Computed values

With DFT (r2SCAN), we obtain for LaSn5 (Immm) a plasma frequency of 5.43 eV, a √⟨v_F²⟩ of 8.12 ×10⁵ m/s, a bulk resistivity × electron mean free path of 15.1 ×10⁻¹⁶ Ω m², a smallest intraband plasma frequency of 4.10 eV, a highest plasma frequency ωp in any direction of 6.36 eV and a ρ × λ (best axis) of 12.2 ×10⁻¹⁶ Ω m².
Calculations on HfTaCAs (P-3m1) with DFT (r2SCAN) yield a plasma frequency of 3.23 eV, a √⟨v_F²⟩ of 6.49 ×10⁵ m/s, a bulk resistivity × electron mean free path of 31.7 ×10⁻¹⁶ Ω m², a smallest intraband plasma frequency of 3.12 eV, a highest plasma frequency ωp in any direction of 3.29 eV and a ρ × λ (best axis) of 30.1 ×10⁻¹⁶ Ω m².
Calculations on La2CuGaAl6 (P4mm) with DFT (r2SCAN) yield a plasma frequency of 2.87 eV, a √⟨v_F²⟩ of 4.83 ×10⁵ m/s, a bulk resistivity × electron mean free path of 31.0 ×10⁻¹⁶ Ω m², a smallest intraband plasma frequency of 2.46 eV, a highest plasma frequency ωp in any direction of 3.06 eV and a ρ × λ (best axis) of 27.9 ×10⁻¹⁶ Ω m².
Calculations on Ni3B (I-4) with DFT (r2SCAN) yield a plasma frequency of 2.93 eV, a √⟨v_F²⟩ of 2.14 ×10⁵ m/s, a bulk resistivity × electron mean free path of 13.0 ×10⁻¹⁶ Ω m², a smallest intraband plasma frequency of 2.36 eV, a highest plasma frequency ωp in any direction of 3.83 eV and a ρ × λ (best axis) of 8.36 ×10⁻¹⁶ Ω m².
Calculations on Y8IrIn3 (P63mc) with DFT (r2SCAN) yield a plasma frequency of 0.33 eV, a √⟨v_F²⟩ of 1.73 ×10⁵ m/s, a bulk resistivity × electron mean free path of 853 ×10⁻¹⁶ Ω m², a smallest intraband plasma frequency of 0.27 eV, a highest plasma frequency ωp in any direction of 0.36 eV and a ρ × λ (best axis) of 780 ×10⁻¹⁶ Ω m².
With DFT (r2SCAN), we obtain for CeCuF5 (C2/c) a plasma frequency of 0.78 eV, a √⟨v_F²⟩ of 0.55 ×10⁵ m/s, a bulk resistivity × electron mean free path of 81.4 ×10⁻¹⁶ Ω m², a smallest intraband plasma frequency of 0.13 eV, a highest plasma frequency ωp in any direction of 1.28 eV and a ρ × λ (best axis) of 29.9 ×10⁻¹⁶ Ω m².
With DFT (r2SCAN), we obtain for BaRuGe2 (P2_1/m) a plasma frequency of 2.75 eV, a √⟨v_F²⟩ of 3.55 ×10⁵ m/s, a bulk resistivity × electron mean free path of 25.2 ×10⁻¹⁶ Ω m², a smallest intraband plasma frequency of 2.34 eV, a highest plasma frequency ωp in any direction of 2.95 eV and a ρ × λ (best axis) of 22.3 ×10⁻¹⁶ Ω m².
Calculations on FeRh2Ir5 (I4/mmm) with DFT (r2SCAN) yield a plasma frequency of 4.22 eV, a √⟨v_F²⟩ of 3.32 ×10⁵ m/s, a bulk resistivity × electron mean free path of 10.2 ×10⁻¹⁶ Ω m², a smallest intraband plasma frequency of 3.90 eV, a highest plasma frequency ωp in any direction of 4.37 eV and a ρ × λ (best axis) of 9.88 ×10⁻¹⁶ Ω m².